Simulation summary

r2SCAN+rVV10 gives V3MoO6 (R32) a density of 5.63 g/cm^3, a formation energy with respect to competing phases of 32 meV per atom and a cohesive energy of 6.27 eV per atom.